DFT results

compound	system	method	remark	s-projected atomic spin population (PAW sphere) [electrons]	p component of the local spin magnetization in the PAW sphere [electrons]	d spin density integrated over the atom's PAW sphere [electrons]
amorphous gallium-zinc oxide (5:1 Ga:Zn)	Ga atom (neighbours O at 1.81, 1.82, 1.84 and 1.92 Å; nearest metal Ga at 2.95 Å; 2.69 Å from the defect) at an O vacancy with two H 3.8 and 4.0 Å away (charge +1; as unbonded H and H on metal; the missing O was bonded to 3 Ga; the metals nearest to the vacant site are Ga at 1.7 Å, Ga at 2.1 Å, Ga at 2.5 Å, Ga at 3.0 Å and Ga at 3.4 Å)	HSE06 on r²SCAN geometries	a learned potential made the glass; this form is never the stable one in HSE06	-0.002	-0.003	-0.001